DFT results

- orthorhombic HfWO₅ [Amm2, #38]: r2SCAN meta-GGA (remark: doubtful: the gap is so narrow that the bands may be inverted) hole eff. mass (directional harmonic avg.) 2.844 mₑ
- orthorhombic ordered Mg₀.₇₅Zn₀.₂₅O [Cmmm, #65], uniaxially strained by -1.6% along [010]: PBE+D3(BJ) (remark: doubtful) hole eff. mass (directional harmonic avg.) 1.318 mₑ
- BaTeF6 [Fdd2], +2% uniaxial strain along [010], other dimensions held: optB88-vdW (remark: doubtful) hole eff. mass (directional harmonic avg.) 7.223 mₑ
- monoclinic ordered Mg₀.₅Zn₀.₅TiO₃ [C2/c, #15]: DFT (PBE) (remark: doubtful) hole eff. mass (directional harmonic avg.) 4.123 mₑ
- trigonal PbTi₂SiO₈ [P3m1, #156]: rVV10 (remark: doubtful) hole eff. mass (directional harmonic avg.) 4.702 mₑ
- LaLuO3 [P3m1]: DFT (PBEsol) (remark: doubtful) hole eff. mass (directional harmonic avg.) 1.184 mₑ
- FeOCl-type zirconium nitride bromide: PBE+D3(BJ) hole eff. mass (directional harmonic avg.) 0.702 mₑ
- SiO2 [Cc]: DFT (PBE) (remark: doubtful) hole eff. mass (directional harmonic avg.) 2.551 mₑ
- trigonal InGa₂Al₃Sb₆ [P31m, #157], uniaxially strained by -3.6% along [0001]: DFT (PBE) (remark: doubtful: the gap is so narrow that the bands may be inverted) hole eff. mass (directional harmonic avg.) 0.352 mₑ
- orthorhombic KScZr₂O₆ [Pmm2, #25]: optB86b-vdW (remark: doubtful) hole eff. mass (directional harmonic avg.) 1.984 mₑ
- orthorhombic In₂GaP₂As [Imm2, #44]: SCAN hole eff. mass (directional harmonic avg.) 0.156 mₑ
- triclinic SiPCl [P1, #1], uniaxially strained by +1.6% along [001]: GLLB-SC hole eff. mass (directional harmonic avg.) 0.525 mₑ
- Mg2LaTe3F [P-6m2]: r2SCAN meta-GGA hole eff. mass (directional harmonic avg.) 0.479 mₑ
- orthorhombic AlB₅N₅P [Amm2, #38]: PBE+D3 hole eff. mass (directional harmonic avg.) 0.434 mₑ
- tetragonal FeGa₃ (iron trigallide) [P4₂/mnm, #136]: DFT (PBE) hole eff. mass (directional harmonic avg.) 1.597 mₑ
- tetragonal RbScTi₂O₆ [I-42m, #121], at p = 10 GPa: DFT (PBEsol) hole eff. mass (directional harmonic avg.) 1.044 mₑ
- orthorhombic ScPb₂NbO₆ [Amm2, #38], under biaxial strain of -1% in the (001) plane: DFT (PBEsol) hole eff. mass (directional harmonic avg.) 0.556 mₑ, E(ε) − E(0) 2.323 meV/atom, mean in-plane stress σ∥ (positive = tensile) -2.606 GPa
- ordered GaSe₀.₇₅S₀.₂₅, 2D sheet: DFT (PBEsol) (remark: doubtful) hole eff. mass (directional harmonic avg.) 3.415 mₑ
- rhombohedral ordered ScIn₀.₅Ga₀.₅O₃ [R3, #146]: DFT (PBE) (remark: doubtful) hole eff. mass (directional harmonic avg.) 1.978 mₑ
- MgCd5S6 [P31m]: DFT (PBEsol) hole eff. mass (directional harmonic avg.) 0.410 mₑ
- trigonal ordered GaTe₀.₂₅Se₀.₇₅ [P3m1, #156]: PBE+D3 hole eff. mass (directional harmonic avg.) 0.153 mₑ
- SnGe4STe4 [R3m], +1.5% biaxial strain in the (11-20) plane: DFT (PBE) (remark: doubtful) hole eff. mass (directional harmonic avg.) 0.206 mₑ
- tetragonal CdTeMoO₆ [P-42₁m, #113], -4.5% (001) biaxial strain, out-of-plane dimension fixed: GLLB-SC hole eff. mass (directional harmonic avg.) 3.212 mₑ
- InTe (indium(II) telluride), 2D sheet, with the lattice vectors of InSe: PBEsol+D3(BJ) hole eff. mass (directional harmonic avg.) 0.192 mₑ
- monoclinic LaYLu₂O₆ [Pm, #6], [100] axis strained by +2%, remaining dimensions unchanged: r2SCAN meta-GGA hole eff. mass (directional harmonic avg.) 1.171 mₑ, E(ε) − E(0) 2.602 meV/atom, uniaxial stress σ (positive in tension) 3.471 GPa
- monoclinic ordered GeS₀.₁₂₅Se₀.₈₇₅ [Pm, #6], +3% (001) biaxial strain, out-of-plane dimension fixed: rev-vdW-DF2 hole eff. mass (directional harmonic avg.) 0.518 mₑ, E(ε) − E(0) 11.31 meV/atom, mean in-plane stress σ∥ (positive = tensile) 2.477 GPa
- monoclinic ordered Sc₀.₈In₀.₂N [C2/m, #12], uniaxially strained by -1% along [010]: DFT (PBEsol) hole eff. mass (directional harmonic avg.) 0.497 mₑ, E(ε) − E(0) 1.349 meV/atom, uniaxial stress σ (positive in tension) -3.816 GPa
- orthorhombic CSi₂O₆ [C222, #21]: PW91 (remark: doubtful) hole eff. mass (directional harmonic avg.) 2.401 mₑ
- trigonal ZrSi₃C₄ [P3m1, #156]: DFT (PBEsol) hole eff. mass (directional harmonic avg.) 0.434 mₑ
- tetragonal PbTiO3 [P4mm], -2% biaxial strain in the (110) plane: optB88-vdW hole eff. mass (directional harmonic avg.) 0.483 mₑ, E(ε) − E(0) 6.962 meV/atom, mean in-plane stress σ∥ (positive = tensile) -4.155 GPa
- monoclinic ordered In₀.₆Al₀.₄As₀.₈Sb₀.₂ [Cm, #8]: DFT (PBEsol) (remark: doubtful: the gap is so narrow that the bands may be inverted) hole eff. mass (directional harmonic avg.) 0.061 mₑ
- tetragonal LiAsO₂ (lithium metaarsenite) [P4mm, #99]: DFT (PBE) (remark: doubtful) hole eff. mass (directional harmonic avg.) 0.977 mₑ